Ca2Pt2Au in Immm, orthorhombic
functional: r2SCAN meta-GGA
platinum electric field gradient (Vzz): 33.0 ×10²¹ V/m²
EFG asymmetry parameter η at the Pt site: 0.68

Nb2RuAu in I4/mmm, tetragonal
functional: r2SCAN meta-GGA
niobium electric field gradient (Vzz): 0.37 ×10²¹ V/m²
abs(CQ) for Nb: 2.88 MHz
Nb NQR frequency ν_NQR (highest line): 0.480 MHz

La2Pt3AuAl4 in P-4m2, tetragonal
functional: r2SCAN meta-GGA
gold electric field gradient (Vzz): 1.93 ×10²¹ V/m²
EFG asymmetry parameter η at the Au site: 0.00

Sr2BiIrO6 in R-3
functional: r2SCAN meta-GGA
bismuth electric field gradient (Vzz): -1.96 ×10²¹ V/m²

SrPtSb in I4_1md, tetragonal
functional: r²SCAN+rVV10
platinum electric field gradient (Vzz): 30.8 ×10²¹ V/m²
EFG asymmetry parameter η at the Pt site: 0.06

MgCrIr4Ga2 in P4/mmm
functional: r2SCAN meta-GGA
iridium electric field gradient (Vzz): 2.73 ×10²¹ V/m²
EFG asymmetry parameter η at the Ir site: 0.42
abs(CQ) for Ir: 53.8 MHz
Ir NQR frequency ν_NQR (highest line): 27.7 MHz

Na2CdIrCl8 in P2/m, monoclinic
functional: r²SCAN+rVV10
iridium electric field gradient (Vzz): -31.6 ×10²¹ V/m²
EFG asymmetry parameter η at the Ir site: 0.29
abs(CQ) for Ir: 624 MHz
Ir NQR frequency ν_NQR (highest line): 317 MHz

SrIrZn2 in Cmcm, orthorhombic
functional: r2SCAN meta-GGA
iridium electric field gradient (Vzz): 9.42 ×10²¹ V/m²
EFG asymmetry parameter η at the Ir site: 0.20

CoAlF5 in Immm, orthorhombic
functional: r²SCAN+U
cobalt electric field gradient (Vzz): 8.98 ×10²¹ V/m²
EFG asymmetry parameter η at the Co site: 0.73
abs(CQ) for Co: 91.2 MHz
Co NQR frequency ν_NQR (highest line): 18.4 MHz
aluminum electric field gradient (Vzz): -0.58 ×10²¹ V/m²
EFG asymmetry parameter η at the Al site: 0.05

platinum silicide (PtSi) in P4/nmm, tetragonal
functional: r2SCAN meta-GGA
platinum electric field gradient (Vzz): -13.4 ×10²¹ V/m²
EFG asymmetry parameter η at the Pt site: 0.00

BaAuGa2Ge in I-4m2, tetragonal
functional: r2SCAN meta-GGA
gold electric field gradient (Vzz): -13.4 ×10²¹ V/m²
EFG asymmetry parameter η at the Au site: 0.00

CoIr in I4_1/amd, tetragonal
functional: r2SCAN meta-GGA
iridium electric field gradient (Vzz): -2.48 ×10²¹ V/m²
EFG asymmetry parameter η at the Ir site: 0.00

AuSn in I4/mmm, tetragonal
functional: r2SCAN meta-GGA
gold electric field gradient (Vzz): -5.14 ×10²¹ V/m²
EFG asymmetry parameter η at the Au site: 0.42
abs(CQ) for Au: 68.0 MHz
Au NQR frequency ν_NQR (highest line): 35.0 MHz

BaHgPdF6 in C2, monoclinic
functional: r2SCAN meta-GGA
mercury electric field gradient (Vzz): -34.3 ×10²¹ V/m²
EFG asymmetry parameter η at the Hg site: 0.22

IrSnAs in P2_1/c, monoclinic
functional: r2SCAN meta-GGA
iridium electric field gradient (Vzz): -2.68 ×10²¹ V/m²
EFG asymmetry parameter η at the Ir site: 0.98
abs(CQ) for Ir: 52.8 MHz
Ir NQR frequency ν_NQR (highest line): 30.3 MHz

MoPt6Zn in P4/mmm, tetragonal
functional: r2SCAN meta-GGA
molybdenum electric field gradient (Vzz): 0.31 ×10²¹ V/m²
abs(CQ) for Mo: 0.163 MHz
Mo NQR frequency ν_NQR (highest line): 0.049 MHz

PaPtCu in P6_3/mmc, hexagonal
functional: r2SCAN meta-GGA
platinum electric field gradient (Vzz): 48.4 ×10²¹ V/m²
EFG asymmetry parameter η at the Pt site: 0.00

ScIrIn5 in P4/mmm, tetragonal
functional: r2SCAN meta-GGA
iridium electric field gradient (Vzz): 5.88 ×10²¹ V/m²
EFG asymmetry parameter η at the Ir site: 0.00

EuPtSi in P2_13, cubic
functional: r2SCAN meta-GGA
europium electric field gradient (Vzz): 0.82 ×10²¹ V/m²
abs(CQ) for Eu: 17.8 MHz
Eu NQR frequency ν_NQR (highest line): 5.35 MHz
platinum electric field gradient (Vzz): 33.8 ×10²¹ V/m²
EFG asymmetry parameter η at the Pt site: 0.00

VFe2Ir in P4/mmm, tetragonal
functional: r2SCAN meta-GGA
iridium electric field gradient (Vzz): -9.04 ×10²¹ V/m²
EFG asymmetry parameter η at the Ir site: 0.00
abs(CQ) for Ir: 178 MHz
Ir NQR frequency ν_NQR (highest line): 89.1 MHz

Li3NpCl8 in R-3m, rhombohedral
functional: r²SCAN+rVV10
lithium electric field gradient (Vzz): -0.24 ×10²¹ V/m²
EFG asymmetry parameter η at the Li site: 0.05
abs(CQ) for Li: 0.229 MHz
Li NQR frequency ν_NQR (highest line): 0.115 MHz

YbPtGe2 in Immm
functional: r2SCAN meta-GGA
platinum electric field gradient (Vzz): -12.6 ×10²¹ V/m²
EFG asymmetry parameter η at the Pt site: 0.85

Cs2HgSn3S8 in P2_12_12_1, orthorhombic
functional: r²SCAN+rVV10
mercury electric field gradient (Vzz): 7.14 ×10²¹ V/m²
EFG asymmetry parameter η at the Hg site: 0.20
abs(CQ) for Hg: 66.9 MHz
Hg NQR frequency ν_NQR (highest line): 33.6 MHz

Y3IrB7 in Cmcm, orthorhombic
functional: r2SCAN meta-GGA
iridium electric field gradient (Vzz): 2.91 ×10²¹ V/m²
EFG asymmetry parameter η at the Ir site: 0.80
abs(CQ) for Ir: 57.4 MHz
Ir NQR frequency ν_NQR (highest line): 31.6 MHz